First-principles data

We ran r²SCAN+rVV10 on a Cl atom (in ClF2; bonded to 2 F, and to O of the surface) of reacted ClF3 (split into ClF2 (on O) and F (on Hf)) on monoclinic HfO2 with a fluorinated (001) face carrying bridging fluorine at an areal density of 7.6 nm⁻² (at a coverage of 0.95/nm²) (remark: one of several forms of this termination; the surface is metastable, as it has a lower form; other products may be lower) and found that its shortest Cl–F bond is 1.65 Å, its distance from Cl to its farthest bonded F neighbor is 1.71 Å, its adsorbate–surface Cl–O bond length is 1.85 Å and its height h above the top non-H atom of the adsorbate-free slab is 1.6 Å.